## CsCl-type MgAg, (110) plane strained biaxially by +0.8%
PBEsol results
remark: doubtful
ΔE vs. the undeformed cell: 1.002 meV/atom

## PdTe2 (space group P-3m1), +0.8% biaxial strain in the (0001) plane
SevenNet-0 (machine-learned potential) results
ΔE vs. the undeformed cell: 0.528 meV/atom
direction-averaged in-plane stress σ_ip (positive for tension): 0.416 GPa

## zinc-blende CdSe (space group F-43m), +1% biaxial strain in the (001) plane, other dimensions held
PET-OMAD-S (machine-learned potential) results
ΔE vs. the undeformed cell: 1.857 meV/atom
direction-averaged in-plane stress σ_ip (positive for tension): 1.035 GPa

## fcc Cu, (001) plane strained biaxially by +2.25%
GFN1-xTB (tight binding) results
ΔE vs. the undeformed cell: 1.288 meV/atom
direction-averaged in-plane stress σ_ip (positive for tension): 0.677 GPa

## LiAlSi (space group F-43m), -1% biaxial strain in the (110) plane
MACE-MPA-0 (machine-learned potential) results
ΔE vs. the undeformed cell: 1.474 meV/atom
direction-averaged in-plane stress σ_ip (positive for tension): -1.395 GPa

## Mg2Si (space group Fm-3m), (001) plane strained biaxially by -1.5%
PBEsol results
ΔE vs. the undeformed cell: 4.067 meV/atom
direction-averaged in-plane stress σ_ip (positive for tension): -2.108 GPa

## sphalerite-type CdTe, biaxially strained by +1.5% in the (001) plane, cell otherwise fixed
Stillinger-Weber (force field) results
ΔE vs. the undeformed cell: 3.036 meV/atom
direction-averaged in-plane stress σ_ip (positive for tension): 0.917 GPa

## rhombohedral BaTiO3 (space group R3m), -1.5% uniaxial strain along [0001]
rigid-ion Morse (force field) results
remark: doubtful
ΔE vs. the undeformed cell: 2.842 meV/atom
uniaxial stress (+ tensile, − compressive): -4.742 GPa

## GaBP2 (space group P-4m2), (001) plane strained biaxially by -0.5%
optB88-vdW results
ΔE vs. the undeformed cell: 0.554 meV/atom
direction-averaged in-plane stress σ_ip (positive for tension): -1.085 GPa

## GaBNAs (space group P-6m2), (0001) plane strained biaxially by -1%
LDA results
ΔE vs. the undeformed cell: 5.657 meV/atom
direction-averaged in-plane stress σ_ip (positive for tension): -5.937 GPa

## CaF2 (space group Fm-3m), uniaxial strain ∥ [001]: +1.5%
PET-MAD-S 1.6 (machine-learned potential) results
ΔE vs. the undeformed cell: 1.298 meV/atom
uniaxial stress (+ tensile, − compressive): 2.086 GPa

## wurtzite BP, (11-20) plane strained biaxially by -2.4%
SevenNet-0 (machine-learned potential) results
ΔE vs. the undeformed cell: 11.54 meV/atom
direction-averaged in-plane stress σ_ip (positive for tension): -6.508 GPa

## NaInO2 (space group R-3m), uniaxial strain ∥ [0001]: +0.5%
PET-OMat-S (machine-learned potential) results
ΔE vs. the undeformed cell: 0.129 meV/atom
uniaxial stress (+ tensile, − compressive): 0.616 GPa

## Pd (space group Fm-3m), (001) plane strained biaxially by +1.5%
GFN1-xTB (tight binding) results
ΔE vs. the undeformed cell: -0.301 meV/atom
direction-averaged in-plane stress σ_ip (positive for tension): 0.399 GPa

## CaC2-I (space group I4/mmm), uniaxial strain ∥ [110]: +3%
PBEsol+D3 results
ΔE vs. the undeformed cell: 4.110 meV/atom
uniaxial stress (+ tensile, − compressive): 2.722 GPa

## Li2CaGeO4 (space group I-42m), (001) plane strained biaxially by +1.5%
rigid-ion Morse (force field) results
ΔE vs. the undeformed cell: 3.055 meV/atom
direction-averaged in-plane stress σ_ip (positive for tension): 2.943 GPa

## c-BAs, uniaxially strained by +3.6% along [111], zero transverse strain
PET-MAD-S 1.6 (machine-learned potential) results
ΔE vs. the undeformed cell: 16.35 meV/atom
uniaxial stress (+ tensile, − compressive): 10.29 GPa

## wurtzite GaN (space group P63mc), (11-20) plane strained biaxially by -0.8%
Stillinger-Weber (force field) results
ΔE vs. the undeformed cell: 1.783 meV/atom
direction-averaged in-plane stress σ_ip (positive for tension): -3.114 GPa

## CaCN2 (space group R-3m), +1.5% biaxial strain in the (0001) plane, other dimensions held
PET-MAD-S 1.6 (machine-learned potential) results
ΔE vs. the undeformed cell: 2.466 meV/atom
direction-averaged in-plane stress σ_ip (positive for tension): 1.714 GPa

## O3-type NaCoO2, (0001) plane strained biaxially by +1%
r2SCAN results
ΔE vs. the undeformed cell: 2.197 meV/atom
direction-averaged in-plane stress σ_ip (positive for tension): 3.901 GPa

## cubic ZnS, uniaxially strained by +1.5% along [111], zero transverse strain
PBE results
ΔE vs. the undeformed cell: 1.749 meV/atom
uniaxial stress (+ tensile, − compressive): 1.897 GPa

## wurtzite SiC, (10-10) plane strained biaxially by -1.5%
GFN1-xTB (tight binding) results
ΔE vs. the undeformed cell: 7.508 meV/atom
direction-averaged in-plane stress σ_ip (positive for tension): -7.188 GPa

## fcc Ir, (001) plane strained biaxially by -3%
MEAM (force field) results
ΔE vs. the undeformed cell: 56.48 meV/atom
direction-averaged in-plane stress σ_ip (positive for tension): -22.60 GPa

## ScGaAl2N4 (space group P-42m), (001) plane strained biaxially by +2.4%
MACE-MPA-0 (machine-learned potential) results
ΔE vs. the undeformed cell: 9.096 meV/atom
direction-averaged in-plane stress σ_ip (positive for tension): 5.007 GPa